Crystal  System  Theory  Remark  Ti 2p3/2 binding energy (referenced to the Fermi level, calibrated to one measured line) [eV]
clean C54-TiSi₂(001)  surface Ti atom (bonded to 8 Si, and to Xe of the adsorbate; 0.1 Å below the adsorbate-free surface's top heavy atom) beside reacted XeF2 (split into Xe (on Ti) and 2 × F (on Ti)), surface coverage 0.64 nm⁻²  RPBE ΔSCF on r2SCAN+rVV10 geometries  its lab check passed, but had no case like this; the thin slab distorts; the surface is metastable, as it has a lower form; its calibration, in a metal, may not carry over; other products may be lower  453.71